Simulation summary

Al₂GeSe [I-42d] was studied in LDA, where its directionally averaged hole effective mass (harmonic mean) equals 0.529 mₑ.
Within LDA, a two-dimensional crystal of titanium dichloride [R3m] (layer count 2) is found to have a directionally averaged hole effective mass (harmonic mean) of 0.618 mₑ.